DFT results

* MgZnTi2O6 (R3), +1% biaxial strain in the (0001) plane: WC (remark: doubtful) direction-averaged hole mass m_h (harmonic mean) 2.124 m_e
* Ag2MnGeSe4 (I-42m, No. 121): PBE (remark: not the ground state; doubtful: it includes the strain energy of another functional's geometry) heat of formation -0.1 eV per atom
* NiSi (Pmmn, No. 59), +0.75% biaxial strain in the (001) plane: PBE lowest optical-branch frequency at the BZ center (negative for an imaginary mode) 170.8 cm^-1
* CoNiSi2 (Pmn21, No. 31), -1% biaxial strain in the (001) plane: PBEsol density of states within about 0.2 eV of the Fermi energy 0.338 states/eV per atom, strain energy 2.589 meV atom⁻¹, average in-plane stress (tensile positive) -3.549 GPa
* Na2Ba6BiAsO12 (R-3): MACE-MPA-0+D3(BJ) (machine-learned potential) isotropic shear modulus μ (Hill approximation) 40.53 GPa, Young's modulus (Voigt–Reuss–Hill average) 103.4 GPa, elastic modulus C11 137.5 GPa, elastic modulus C12 58.13 GPa, elastic modulus C13 40.88 GPa, elastic modulus C33 138.2 GPa
* ilmenite-type MnGeO3 (R-3, No. 148): LDA magnetic moment 0.0 μB per atom
* CoGe2 (P-3m1, No. 164): PBE density of states within about 0.2 eV of the Fermi energy 0.700 states/eV per atom, Fermi velocity averaged over the Fermi surface 3.799 10⁵ m/s, spin polarization near the Fermi level -20.55 %, maximum site-projected spin moment 0.420 μB
* ordered Mg0.5Zn0.5O (R-3m, No. 166): LDA lowest optical-branch frequency at the BZ center (negative for an imaginary mode) 173.0 cm^-1
* Ge2SiC (Pmm2, No. 25): WC volume 16 Å^3/atom
* antifluorite Li2Te: PBE+D2 static dielectric constant 7
* CoAl3 (P4/mmm): EAM (force field) (remark: without LO-TO splitting) maximum zone-center phonon frequency (no LO-TO splitting) 291 cm^-1
* In2Al4N5Sb (P3m1), +2% biaxial strain in the (0001) plane: rev-vdW-DF2 volume 15 Å^3/atom